{"formula": "AgInTe2", "sg": "P-4m2, no. 115", "xc": "PBEsol+SOC", "remark": "doubtful: it includes the strain energy of another functional's geometry", "E_f [eV/atom]": -0.20, "lab value": "AgInTe2 (I-42d): formation enthalpy = -0.3187 eV/atom"}
{"formula": "Sr5Se3STe", "sg": "Cm, no. 8", "xc": "r²SCAN", "E_f [eV/atom]": -2.31}
{"formula": "Sr2AgCuSe4", "sg": "C2/m, no. 12", "xc": "MACE-MPA-0 (machine-learned potential)", "E_f [eV/atom]": -0.95}
{"formula": "Y2AgSn", "sg": "Fm-3m, no. 225", "xc": "HSE06", "remark": "doubtful: it includes the strain energy of another functional's geometry", "E_f [eV/atom]": -0.60}
{"formula": "FeIrSi2", "sg": "P4/mmm, no. 123", "xc": "PBEsol", "E_f [eV/atom]": -0.45}
{"formula": "Cs2KCl3", "sg": "P-3m1", "xc": "PET-MAD-S 1.6 (machine-learned potential)", "E_f [eV/atom]": -2.25}
{"formula": "CoNiCuAl3", "sg": "Amm2, no. 38", "xc": "PBEsol", "E_f [eV/atom]": -0.34}
{"formula": "La2Ru4SiGe3N2", "sg": "Amm2, no. 38", "xc": "PBEsol", "E_f [eV/atom]": -0.59}